F-43m GaAs(110) on R-3m AgInO2(01-12) / r2SCAN+rVV10 with HSE06 band edges / valence offset (film less substrate) 1.60 eV / conduction offset (film less substrate) 1.29 eV
Cr(110) deposited on fluorite-type SrF2(110) / r2SCAN+rVV10 (remark: this method failed a lab check: a work of adhesion's change between two substrates) / work of separation 0.650 J/m² / work of adhesion (at most twice the metal's surface energy) 0.649 J/m² / contact angle 142 degrees
Fm-3m SrTe(100) on F-43m SiGe(110) / r2SCAN+rVV10 / work of separation 0.505 J/m² / shortest distance across 2.67 Å / interface dipole -1.40 eV
Fm-3m SrSe(100) on Ia-3 La2O3(110) / r2SCAN+rVV10 / work of separation 0.666 J/m² / shortest distance across 2.40 Å / interface dipole 1.31 eV